Computed values

Calculations on the solute Ag on the (111) surface of Rh (Fm-3m) (unreconstructed, with the B step (close-packed, with a triangular microfacet), on the vicinal (332) surface with terraces 12.3 Å wide, one Ag per 8.0 Å of step, with Ag in place of a top-layer Rh atom at the step's foot) with GGA-PBEsol (remark: converged only to about 0.04 eV) yield a ΔΦ relative to the clean surface of 0.02 eV.